{"formula": "Cu2HgIn2S5", "sg": "Cm", "case": "(010) face, 7.9 Å thick", "xc": "TM", "remark": "doubtful: it includes the strain energy of another functional's geometry", "surface formation energy [J m⁻²]": 0.45}
{"formula": "TiRhAs", "sg": "F-43m", "case": "(110) face, 4.1 Å thick", "xc": "MS2", "remark": "doubtful: it includes the strain energy of another functional's geometry", "surface formation energy [J m⁻²]": 1.86}
{"formula": "Hf2FePtSb2", "sg": "I-42d", "case": "(110) face, 6.6 Å thick", "xc": "DFT-PBEsol", "surface formation energy [J m⁻²]": 1.82}
{"formula": "CoAuCuSn3", "sg": "P-3m1", "case": "(10-10) surface, 10.6 Å film", "xc": "DFT-PBEsol", "surface formation energy [J m⁻²]": 1.05}
{"formula": "RhPdAs", "sg": "P4/nmm", "case": "(100) face, 5.8 Å thick", "xc": "DFT-HSE06", "remark": "doubtful: it includes the strain energy of another functional's geometry", "surface formation energy [J m⁻²]": 1.42}
{"formula": "Sc4GaGeC2", "sg": "P-6m2", "case": "(11-20) face, 6.5 Å thick", "xc": "DFT-r2SCAN", "surface formation energy [J m⁻²]": 1.39}
{"formula": "Zn4S3Te", "sg": "R3m", "case": "(11-20) face, 5.9 Å thick", "xc": "r²SCAN+D3(BJ)-ATM", "surface formation energy [J m⁻²]": 0.52}
{"formula": "Ti4Mo", "sg": "P2_1/m", "case": "(010) face, 4.4 Å thick", "xc": "BEEF-vdW", "remark": "doubtful: it includes the strain energy of another functional's geometry", "surface formation energy [J m⁻²]": 1.85}
{"formula": "LuSeO3F", "sg": "P2_1/m", "case": "(100) face, 8.5 Å thick", "xc": "DFT-HSE06", "surface formation energy [J m⁻²]": 0.47}
{"formula": "Ir3Sn4", "sg": "R-3m", "case": "(10-11) face, 10.7 Å thick", "xc": "optPBE-vdW", "remark": "doubtful: it includes the strain energy of another functional's geometry", "surface formation energy [J m⁻²]": 1.05}
{"formula": "MnTiF6 (manganese hexafluorotitanate)", "sg": "Fm-3m", "case": "(001) face, 15.8 Å thick", "xc": "DFT-r2SCAN", "surface formation energy [J m⁻²]": 0.30}
{"formula": "BaCu2Si", "sg": "Pmmn", "case": "(010) surface, 13.1 Å film", "xc": "DFT-HSE06", "remark": "doubtful: it includes the strain energy of another functional's geometry", "surface formation energy [J m⁻²]": 0.80}